Calculated properties

At the DFT (r2SCAN) level, Al5 Sr5 Tl1 (P-6m2, #187) shows a density of 4.02 g/cm³, an energy above competing phases of -8 meV/atom, a cohesive energy of 2.97 eV/atom and a states at Fermi level of 0.58 per eV per atom.
At the DFT (r2SCAN) level, Ca5 Lu4 O11 (C2/m, #12) shows a density of 6.59 g/cm³, an energy above competing phases of 40 meV/atom and a cohesive energy of 6.45 eV/atom.